Computed values

compound; space group; case; theory; remark; result; observed
Cu2SiSe3; P2_1/c; -; r²SCAN-L; -; theoretical band gap 0.90 eV; -
Ta2MnNi; P4/mmm; -; LDA; doubtful: it includes the strain energy of another functional's geometry; enthalpy of formation -0.15 eV per atom; -
CdZn5S5Se; P3m1; -; GGA-PBEsol; doubtful; "relative permittivity εr (electronic contribution, averaged over directions) 6.302; n_avg (long-wavelength limit, mean over directions) 2.510"; -
In5GeS4; I4/m; -; SevenNet-l3i5 (machine-learned potential); -; "G_VRH 19.73 GPa; Young's modulus E in the Hill approximation 51.28 GPa; elastic stiffness c11 79.05 GPa; elastic stiffness c12 22.31 GPa; elastic stiffness c13 23.58 GPa; elastic stiffness c33 87.95 GPa"; -
HgZn2Se3; P1; -; EV93; -; harmonic average of the effective mass of holes over crystal directions 0.503 m_e; -
TaZrK2N6; P4/mmm; P4/mmm ordering, 33% unlike pairs; HSEsol; doubtful: it includes the strain energy of another functional's geometry; ΔE vs. Fm-3m order 23.78 meV atom⁻¹; -
PbGe2Si3N8; Pm; -; MACE-MPA-0 (machine-learned potential); -; enthalpy of formation -0.37 eV per atom; -
4H-SnS2; P6_3mc; +2% [11-20] uniaxial strain; r²SCAN+D3(BJ); -; "optical absorption threshold at 10 per micron 2.676 eV; optical reflectivity at a wavelength of 589 nm 26.08 %; real part of the complex refractive index at 589 nm 3.087; k at 589 nm 0.038; real part of the complex refractive index at 193 nm 2.443; k at 193 nm 2.377"; unstrained SnS2 (CdI2 type, P-3m1): refractive index = 2.72 (single crystal, at 2100 nm, in the basal plane, 300 K, reflectivity)
HgLi2SiS3Se; P1; -; PET-OMat-S (machine-learned potential); -; atomic volume 22.3 Å³/atom; -
In9AgNi5; P31m; (0001) in-plane biaxial strain of +2%; r²SCAN; -; (0001) out-of-plane strain -1.276 %; -
UNaO3; Pm-3m; -; LDA; -; magnetic moment 0.20 μB/atom; -
PuCl3; P6_3/m; -; GGA-PBEsol; -; "lattice parameter a 7.276 Å; cell parameter along the c axis 4.141 Å; density 6.130 g/cc; average distance from each atom to its closest neighbor 2.829 Å"; a = 7.395, c = 4.246 Å (Y(OH)3 type), density = 5.71 g/cm³ (hexagonal, 298 K)
Ni2Pt5Fe2Si; P4/mmm; -; PBEsol+SOC; doubtful; magnetic moment 0.81 μB/atom; -
C7H7N5O2S; P-1; P = 3 GPa; rVV10; -; lowest optical phonon frequency at Γ (imaginary shown as negative) 57.04 cm-1; -
Ni3Ru4Cu; P2/m; -; HSE06; -; lowest optical phonon frequency at Γ (imaginary shown as negative) 57.18 cm-1; -
YCsO2; P6_3/mmc; P = 10 GPa; GGA-PBEsol; -; theoretical Eg (direct) 3.032 eV; -
HfZrSiO6; I4mm; -; GGA-PBEsol; -; theoretical Eg (direct) 1.208 eV; -
Co3Sn4; C2/m; no spin; vdW-DF-C09; doubtful: it includes the strain energy of another functional's geometry; energy relative to the ferromagnetically initialized state 5.23 meV per Co atom; -
V3Ta5; P4/mmm; -; PET-OMAD-S (machine-learned potential); -; "elastic stiffness c44 22.42 GPa; polycrystalline Poisson's ratio ν (Hill average) 0.421; longitudinal wave speed cL in a polycrystal 3.906 km s⁻¹; vt (polycrystal) 1.441 km s⁻¹; θD from the mean sound velocity 193.6 K"; -
NiLu2O4; Fmmm; -; PBEsol+U; -; max. atomic spin moment ms 1.677 μ_B; -
ZrPt8; I4/mmm; -; SOGGA; -; enthalpy of formation -0.51 eV per atom; -
PtAl4Si; P4/mmm; -; BEEF-vdW; without LO-TO splitting; maximum zone-center phonon frequency (no LO-TO splitting) 339 cm-1; -
Sn2ZnCdK4; C2/m; -; MACE-MPA-0 (machine-learned potential); -; lowest optical phonon frequency at Γ (imaginary shown as negative) 41.87 cm-1; -
TeAsI; P3m1; -; rev-vdW-DF2; -; atomic volume 31.8 Å³/atom; -